With r2SCAN+rVV10, we obtain for a free-standing (001) film of 6 cation layers cut from polar orthorhombic (Pca21) Hf0.5Zr0.5O2 (polar axis c, Hf and Zr in alternate planes, with 1 H2O taken up on each face per 26 Å² cell, faces named by its polarization as cut) (remark: not checked against measurements; the film left that phase as it relaxed, and what it became depends on the search) a mean cation–anion bond length in cation layer 1 (numbered from the positively polarized face) of 2.111 Å, a mean cation–anion bond length in cation layer 2 (numbered from the positively polarized face) of 2.126 Å, a mean cation–anion bond length in cation layer 3 (numbered from the positively polarized face) of 2.132 Å, a mean cation–anion bond length in cation layer 4 (numbered from the positively polarized face) of 2.123 Å, a mean cation–anion bond length in cation layer 5 (numbered from the positively polarized face) of 2.131 Å and a mean cation–anion bond length in cation layer 6 (numbered from the positively polarized face) of 2.087 Å.